- Tl₅Se₂I(112) surface (I4/mcm, No. 140), terminated by half a plane of Tl, with Tl beneath: r²SCAN+rVV10 isotropic surface stress f (tensile positive) 0.3 N/m
- InAsS₃(001) surface (Pnma, No. 62), S-terminated, with As beneath: r²SCAN+rVV10 isotropic surface stress f (tensile positive) 0.4 N/m
- L21 Rh₂MnSn(100) surface, terminated by half a plane of MnSn, with 2 Rh beneath: DFT (r2SCAN) isotropic surface stress f (tensile positive) 2.6 N/m
- Cu3PSe2S2 (Pmn21), (100) surface, ending in half a plane of Cu over S: DFT (r2SCAN) isotropic surface stress f (tensile positive) 0.7 N/m
- SrRh₂B₂N(112) surface (I4/mmm, No. 139), B-terminated, with SrRh₂N beneath: DFT (r2SCAN) isotropic surface stress f (tensile positive) 1.4 N/m
- YNi2Si (Pnma), (100) surface, ending in Y over Si: DFT (r2SCAN) isotropic surface stress f (tensile positive) 2.3 N/m
- C₅H₁₀N₇NaO₂(010) surface (P1̄, No. 2), terminated by H (out of CH), with CN, H, half a plane of N, C, CH, H, N, H, C, C (out of CH) and H beneath: r²SCAN+rVV10 isotropic surface stress f (tensile positive) 0.0 N/m
- Ca₄InO₅(100) surface (I4/m, No. 87), terminated by half a plane of InO, with CaO beneath: DFT (r2SCAN) isotropic surface stress f (tensile positive) 1.3 N/m
- ZnHfN2 (I41/amd), (101) surface, ending in ZnN over HfN: DFT (r2SCAN) isotropic surface stress f (tensile positive) 0.5 N/m
- CoV2Se4 (C2/m), (20-1) surface, ending in Se over VSe: DFT (r2SCAN) isotropic surface stress f (tensile positive) 1.1 N/m
- PtGaO2 (R-3m), (10-11) surface, ending in half a plane of Ga over O: DFT (r2SCAN) isotropic surface stress f (tensile positive) 0.2 N/m
- Zr2CuSi4 (Cmcm), (010) surface, ending in Si over Zr: DFT (r2SCAN) isotropic surface stress f (tensile positive) 0.0 N/m
- Rh2S3 (Pbcn), (100) surface, ending in S over Rh: DFT (r2SCAN) isotropic surface stress f (tensile positive) 0.0 N/m
- BaSr₂Ga₄(013) surface (Immm, No. 71), terminated by half a plane of Ba, with Ga beneath: DFT (r2SCAN) isotropic surface stress f (tensile positive) 0.0 N/m
- CaPt₄Au(100) surface (F4̄3m, No. 216), terminated by half a plane of Ca, with 2 Pt beneath: DFT (r2SCAN) isotropic surface stress f (tensile positive) 2.7 N/m
- Zr5Al3 (P63/mcm), (0001) surface, ending in half a plane of Zr over Zr3Al3: DFT (r2SCAN) isotropic surface stress f (tensile positive) 1.2 N/m
- thorium(IV) nitride (Th₃N₄) (R3̄m, No. 166), (0001) face, N-terminated, with Th beneath: DFT (r2SCAN) isotropic surface stress f (tensile positive) 3.6 N/m
- Sr₂CoRhO₅(010) surface (Cmc2₁, No. 36), terminated by half a plane of O, with Co beneath: r²SCAN+U isotropic surface stress f (tensile positive) 0.9 N/m
- SmRh2B2C (I4/mmm), (112) surface, ending in B over SmRh2C: DFT (r2SCAN) isotropic surface stress f (tensile positive) 1.4 N/m
- B11 TiAu(100) surface (P4/nmm, No. 129), TiAu-terminated, with TiAu beneath: DFT (r2SCAN) isotropic surface stress f (tensile positive) 1.6 N/m
- Cu₂C₃S₃(100) surface (P1̄, No. 2), terminated by half a plane of Cu, with S beneath: DFT (r2SCAN) isotropic surface stress f (tensile positive) 0.4 N/m
- bilayer calcium ruthenate (Ca₃Ru₂O₇) (P2/c, No. 13), (010) face, terminated by 2 O, with O beneath: DFT (r2SCAN) isotropic surface stress f (tensile positive) 1.3 N/m
- AuSn (Pnma), (100) surface, ending in Au over Sn: DFT (r2SCAN) isotropic surface stress f (tensile positive) 0.7 N/m
- Ni₃(O₂)₄(011̄2) surface (R3̄, No. 148), terminated by half a plane of NiO₂, with O beneath: DFT (r2SCAN) isotropic surface stress f (tensile positive) 0.4 N/m